DFT results

| crystal | system | method | remark | intensity-weighted ⟨ν̃_harm⟩ [cm^-1] | harmonic vibrational frequency upon H-to-D isotopic substitution [cm^-1] |
|---|---|---|---|---|---|
| β-Si₃N₄(0001) with NH₂ and NH coverages of 6.0 and 6.0 nm⁻² | band of the rock of NH2 bonded to Si (the lower in wavenumber of 2 such; 2 modes per cell) at the reacting site after the step N-H* + MoF6 → N-MoF5* + HF, computational cell 1.5 nm² in area | r2SCAN+rVV10 | such values missed their lab check in r2SCAN+rVV10; the product may have lower forms; less sure, as it couples to atoms that were held | 808 | 640 |